DFT results

[optB86b-vdW] Zr₂PTe₂ (No. 166): magnetic moment per atom = 0.00 μB per atom
[r2SCAN+U] brannerite-type MnV2O6 (C2/m): formation enthalpy = -2.33 eV atom⁻¹; vs experimental value: formation enthalpy -477.9 kcal/mol (298 K, calorimetry)
[HSE06] CaBeO₂ (No. 19): calculated lowest direct bandgap = 7.19 eV
[r2SCAN] GdBi₃Fe₄O₁₂ (No. 6): average volume per atom = 11.8 Å³ per atom